tetragonal LaPdGe2Si [No. 107], +2% biaxial strain in the (100) plane; HSE06 hybrid DFT; density of states within about 0.2 eV of the Fermi level: 0.214 states/eV per atom; mean in-plane stress, positive in tension: 3.080 GPa
tetragonal Ca2LaInN [No. 123]; HSE06 hybrid DFT; density of states within about 0.2 eV of the Fermi level: 0.574 states/eV per atom; shear modulus (Hill average): 36.51 GPa; Young's modulus (Hill average): 90.14 GPa; elastic constant C11: 83.93 GPa; elastic constant C12: 24.45 GPa; elastic constant C13: 51.04 GPa
Ca4Pt2FeNiN2 [I4/mmm]; optB88-vdW; density of states within about 0.2 eV of the Fermi level: 0.344 states/eV per atom; spin polarisation near the Fermi level: -2.75 %; largest spin moment on one atom: 1.709 μB
rhombohedral SrPdNiZn [No. 160]; BEEF-vdW; density of states within about 0.2 eV of the Fermi level: 0.671 states/eV per atom; mean Fermi velocity: 4.160 10⁵ m/s